Calculated properties

At the LAK on r²SCAN geometries level, an In atom (bonded to 6 O; 3.10 Å from the defect) at interstitial H (charge -1; as H on metal; nearest metals In at 1.9 Å, Zn at 2.1 Å, Ga at 2.1 Å, Zn at 2.3 Å and In at 3.1 Å) in amorphous InGaZnO₄ (remark: such values missed their lab check, which had only other elements; a learned potential made the glass; usually not the lowest form at this charge) shows a ¹¹⁵In NMR quadrupolar coupling parameter C_Q of 150 MHz.